Simulation summary

rev-vdW-DF2 run on Sb in place of one Al atom 2.2 Å below the Al/Rh-terminated RhAl(110) surface (remark: this method missed its lab check on pure metals) finished: substitutional incorporation energy (Sb source: gaseous SbH₃ minus 3/2 H₂, Al sink: crystalline Al) = 0.80 eV, energy change on moving the impurity to this site from an equivalent site 4.3 Å below the surface = -0.54 eV
BEEF-vdW on rescaled rev-vdW-DF2 geometries run on Sn in place of one Si atom 1.4 Å below the Si-terminated NiSi2(111) surface (remark: the same calculation in rev-vdW-DF2 missed its lab check on pure metals; metastable, as the impurity lies lower away from the site) finished: E_f(Sn_Si) with μ_Sn from solid α-Sn and μ_Si from solid Si = 1.44 eV, energy change on moving the impurity to this site from an equivalent site 4.6 Å below the surface = 0.18 eV
RPBE on rescaled rev-vdW-DF2 geometries run on one tin atom incorporated on the nickel sublattice of NiSi at 5.0 Å below the Ni/Si-terminated (010) face, crystal axes b, a, c in order of increasing length (remark: the same calculation in rev-vdW-DF2 missed its lab check on pure metals) finished: substitution energy (Sn taken from solid α-Sn, Ni returned to ferromagnetic solid Ni) = 3.92 eV
rev-vdW-DF2 run on WSi₂(112) (tetragonal, Si termination) with Mo on one top-plane Si site (remark: this method missed its lab check on pure metals) finished: substitutional formation energy E_form (Mo supplied by solid molybdenum, Si removed to solid silicon) = 1.94 eV, energy change on moving the impurity to this site from an equivalent site 4.4 Å below the surface = -0.11 eV
rev-vdW-DF2 run on Zr substituting for one Mo atom at a depth of 5.0 Å in Si-terminated tetragonal MoSi₂(112) (remark: this method missed its lab check on pure metals) finished: substitutional formation energy E_form (Zr supplied by solid zirconium, Mo removed to solid molybdenum) = 1.05 eV
RPBE on rescaled rev-vdW-DF2 geometries run on In in place of one Si atom 1.5 Å below the Si-terminated CoSi2(111) surface (remark: the same calculation in rev-vdW-DF2 missed its lab check on pure metals; the thin clean slab is slightly more stable with its upper planes slid; metastable, as the impurity lies lower away from the site) finished: substitutional incorporation energy (In source: gaseous InH₃ minus 3/2 H₂, Si sink: crystalline Si) = 0.55 eV, energy change on moving the impurity to this site from an equivalent site 6.1 Å below the surface = 0.21 eV
r²SCAN+rVV10 on rescaled rev-vdW-DF2 geometries run on substitutional Br at the Mo site 0.6 Å below the Si-terminated Mo₃Si(110) surface, Br shifts off the site during geometry optimization (remark: the same calculation in rev-vdW-DF2 missed its lab check on pure metals; metastable, as the impurity lies lower away from the site) finished: formation energy of substitutional Br on the Mo site relative to HBr(g) − 1/2 H₂(g) and Mo(s) = 1.24 eV, energy change on moving the impurity to this site from an equivalent site 4.1 Å below the surface = -3.86 eV
r²SCAN+rVV10 on rescaled rev-vdW-DF2 geometries run on Al-on-Ta antisite defect 4.0 Å under the Al-terminated (110) face of Al₃Ta (remark: the same calculation in rev-vdW-DF2 missed its lab check on pure metals) finished: substitutional formation energy E_form (Al supplied by solid aluminum, Ta removed to solid tantalum) = 2.29 eV
rev-vdW-DF2 run on stepped Mo(321) with one Mo atom at a depth of 0.7 Å replaced by W (remark: this method missed its lab check on pure metals) finished: substitutional formation energy E_form (W supplied by solid tungsten, Mo removed to solid molybdenum) = 0.16 eV, energy change on moving the impurity to this site from an equivalent site 4.0 Å below the surface = 0.15 eV
PBEsol on r²SCAN geometries run on W-site Ti in amorphous WSi₂, averaged over the different sites (remark: not checked against measurements; a learned potential made the glass) finished: substitutional energy with respect to bulk titanium and bulk tungsten = -1.01 eV
RPBE on rescaled rev-vdW-DF2 geometries run on Rh(110) with one top-layer Rh atom replaced by I, I shifts off the site during geometry optimization (remark: the same calculation in rev-vdW-DF2 missed its lab check on pure metals; metastable, as the impurity lies lower away from the site) finished: formation energy of substitutional I on the Rh site relative to HI(g) − 1/2 H₂(g) and Rh(s) = -0.97 eV, energy change on moving the impurity to this site from an equivalent site 5.2 Å below the surface = -3.73 eV
rev-vdW-DF2 run on substitutional F at the Ta site 3.3 Å below the Si-terminated TaSi₂(10-12) surface, F shifts off the site during geometry optimization (remark: this method missed its lab check on pure metals; a host atom moved far off its site; metastable, as the impurity lies lower away from the site) finished: formation energy of substitutional F on the Ta site relative to HF(g) − 1/2 H₂(g) and Ta(s) = 4.05 eV, energy change on moving the impurity to this site from an equivalent site 4.2 Å below the surface = -0.15 eV
BEEF-vdW on rescaled rev-vdW-DF2 geometries run on Cu(111) with one Cu atom 2.1 Å below the surface replaced by N, N shifts off the site during geometry optimization (remark: the same calculation in rev-vdW-DF2 missed its lab check on pure metals) finished: substitutional incorporation energy (N source: gaseous NH₃ minus 3/2 H₂, Cu sink: crystalline Cu) = 3.33 eV, energy change on moving the impurity to this site from an equivalent site 4.1 Å below the surface = -0.22 eV
rev-vdW-DF2 run on Si in place of one Ti atom 5.1 Å below the Si/Ti-terminated Ti5Si3(0001) surface, Si shifts off the site during geometry optimization (remark: this method missed its lab check on pure metals) finished: substitutional formation energy E_form (Si supplied by solid silicon, Ti removed to solid titanium) = 2.17 eV
rev-vdW-DF2 run on Ti(0001) with one Ti atom 2.2 Å below the surface replaced by F, F shifts off the site during geometry optimization (remark: this method missed its lab check on pure metals; magnetic, but relaxed without spin; metastable, as a structure with a displaced host atom lies over 1 eV lower) finished: formation energy of substitutional F on the Ti site relative to HF(g) − 1/2 H₂(g) and Ti(s) = 0.60 eV, energy change on moving the impurity to this site from an equivalent site 4.5 Å below the surface = 0.28 eV
RPBE on rescaled rev-vdW-DF2 geometries run on Pt in place of one Si atom in the top plane of the Co/Si-terminated CoSi(100) surface (remark: the same calculation in rev-vdW-DF2 missed its lab check on pure metals; the clean slab may be magnetic) finished: substitutional formation energy E_form (Pt supplied by solid platinum, Si removed to solid silicon) = 1.21 eV
r²SCAN+rVV10 on rescaled rev-vdW-DF2 geometries run on single Ta_Al defect in the first atomic layer of CoAl(110) (Al/Co termination) (remark: the same calculation in rev-vdW-DF2 missed its lab check on pure metals; the slab may have a lower magnetic state) finished: substitutional formation energy E_form (Ta supplied by solid tantalum, Al removed to solid aluminum) = 0.65 eV, energy change on moving the impurity to this site from an equivalent site 4.1 Å below the surface = -0.25 eV
RPBE on rescaled rev-vdW-DF2 geometries run on Br in place of one Si atom 2.1 Å below the Sc-terminated ScSi(010) surface, axes c < a < b (remark: the same calculation in rev-vdW-DF2 missed its lab check on pure metals) finished: formation energy of substitutional Br on the Si site relative to HBr(g) − 1/2 H₂(g) and Si(s) = 1.63 eV, energy change on moving the impurity to this site from an equivalent site 5.4 Å below the surface = -0.35 eV
r²SCAN+rVV10 on rescaled rev-vdW-DF2 geometries run on stepped Ru(10-15) with one Ru atom at a depth of 0.8 Å replaced by S, S shifts off the site during geometry optimization (remark: the same calculation in rev-vdW-DF2 missed its lab check on pure metals; metastable, as the impurity lies lower away from the site) finished: S_Ru defect formation energy with chemical potentials from gas-phase H₂S minus H₂ for S and the elemental solid for Ru = -0.62 eV, energy change on moving the impurity to this site from an equivalent site 3.9 Å below the surface = -2.58 eV
RPBE on r²SCAN geometries run on Ta-site Mo in amorphous Ni₅₀Ta₅₀, averaged over the different sites (remark: not checked against measurements; a learned potential made the glass; only 2 sites gave a value) finished: substitutional energy with respect to bulk molybdenum and bulk tantalum = 0.09 eV
r²SCAN+rVV10 on rescaled rev-vdW-DF2 geometries run on Ir(111) with one top-layer Ir atom replaced by Nb (remark: the same calculation in rev-vdW-DF2 missed its lab check on pure metals) finished: substitutional formation energy E_form (Nb supplied by solid niobium, Ir removed to solid iridium) = -2.06 eV, energy change on moving the impurity to this site from an equivalent site 4.4 Å below the surface = 0.17 eV
BEEF-vdW on rescaled rev-vdW-DF2 geometries run on θ-CuAl₂(001) slab with one Ge atom substituted at the Cu site 3.5 Å below its Al-terminated surface (remark: the same calculation in rev-vdW-DF2 missed its lab check on pure metals) finished: substitutional formation energy E_form (Ge supplied by solid germanium, Cu removed to solid copper) = 1.26 eV
r²SCAN+rVV10 on rescaled rev-vdW-DF2 geometries run on substitutional Br at the Nb site 3.3 Å below the Si-terminated NbSi₂(10-12) surface, Br shifts off the site during geometry optimization (remark: the same calculation in rev-vdW-DF2 missed its lab check on pure metals; a host atom moved far off its site; metastable, as a structure with a displaced host atom lies over 1 eV lower) finished: formation energy of substitutional Br on the Nb site relative to HBr(g) − 1/2 H₂(g) and Nb(s) = 5.81 eV
RPBE on rescaled rev-vdW-DF2 geometries run on Al₃Sc(111) slab with one C atom substituted at the Sc site 4.9 Å below its Al/Sc-terminated surface, C shifts off the site during geometry optimization (remark: the same calculation in rev-vdW-DF2 missed its lab check on pure metals) finished: substitution energy E_subst with CH₄ gas minus 2 H₂ as the C source and solid Sc as the Sc sink = 4.83 eV
rev-vdW-DF2 run on I-substituted C54-TiSi2(131) (one Ti site, 4.6 Å below the Si/Ti-terminated surface), a < b < c setting (remark: this method missed its lab check on pure metals; metastable, as a structure with a displaced host atom lies lower) finished: formation energy of substitutional I on the Ti site relative to HI(g) − 1/2 H₂(g) and Ti(s) = 6.04 eV
r²SCAN+rVV10 on rescaled rev-vdW-DF2 geometries run on Ta(110) with one Ta atom 2.2 Å below the surface replaced by O, O shifts off the site during geometry optimization (remark: the same calculation in rev-vdW-DF2 missed its lab check on pure metals) finished: O_Ta defect formation energy with chemical potentials from gas-phase H₂O minus H₂ for O and the elemental solid for Ta = 0.42 eV, energy change on moving the impurity to this site from an equivalent site 4.6 Å below the surface = 0.07 eV
RPBE on r²SCAN geometries run on Ta-site Cu in amorphous Ta₃₉Al₁₄N₄₇, averaged over the different sites (remark: not checked against measurements; a learned potential made the glass) finished: substitutional energy with respect to bulk copper and bulk tantalum = 1.59 eV
BEEF-vdW on rescaled rev-vdW-DF2 geometries run on S in place of one Si atom 3.1 Å below the Si-terminated PtSi(011) surface, axes b < a < c (remark: the same calculation in rev-vdW-DF2 missed its lab check on pure metals) finished: S_Si defect formation energy with chemical potentials from gas-phase H₂S minus H₂ for S and the elemental solid for Si = 2.14 eV, energy change on moving the impurity to this site from an equivalent site 5.1 Å below the surface = 0.28 eV
RPBE on rescaled rev-vdW-DF2 geometries run on Ge-substituted NiAl(100) (Al-terminated, one Al → Ge, site depth 2.9 Å) (remark: the same calculation in rev-vdW-DF2 missed its lab check on pure metals; the clean slab may be magnetic) finished: substitutional formation energy E_form (Ge supplied by solid germanium, Al removed to solid aluminum) = 1.17 eV
PBEsol on r²SCAN geometries run on W on Ru's site in amorphous Ru37Ta37N26, mean over sites (remark: not checked against measurements; a learned potential made the glass; only 2 sites gave a value) finished: substitutional energy with respect to bulk tungsten and bulk ruthenium = 0.59 eV
BEEF-vdW on rescaled rev-vdW-DF2 geometries run on Mo_Ni substitutional defect 3.8 Å beneath the Ni-terminated (100) surface of δ-Ni₂Si, crystal axes b, a, c in order of increasing length (remark: the same calculation in rev-vdW-DF2 missed its lab check on pure metals; the clean slab may be magnetic) finished: E_f(Mo_Ni) vs. solid Mo and FM bulk Ni = 1.29 eV
rev-vdW-DF2 run on one carbon atom incorporated on the silicon sublattice of TiSi at 0.7 Å below the Si/Ti-terminated (210) face, axes b < c < a (remark: this method missed its lab check on pure metals) finished: substitution energy E_subst with CH₄ gas minus 2 H₂ as the C source and solid Si as the Si sink = 3.02 eV, energy change on moving the impurity to this site from an equivalent site 5.0 Å below the surface = 0.21 eV